Computed values

We ran hybrid DFT (HSE06) on rhombohedral Mo2WN6 in R32 and found that its computed least direct gap is 1.41 eV.

When cubic BiCdLi in F-43m is calculated with r²SCAN+rVV10, the energy of formation is -0.3 eV per atom.